DFT results

According to r²SCAN, BiSnLa₆ (space group P4/mmm, #123) has a states at the Fermi level per eV per atom of its element (La 5d) of 1.39, a states at the Fermi level per eV per atom of its element (La 4f) of 0.15, a states at the Fermi level per eV per atom of its element (Sn 5s) of 0.013, a states at the Fermi level per eV per atom of its element (Sn 5p) of 0.27, a states at the Fermi level per eV per atom of its element (Bi 6s) of 0.012 and a states at the Fermi level per eV per atom of its element (Bi 6p) of 0.21.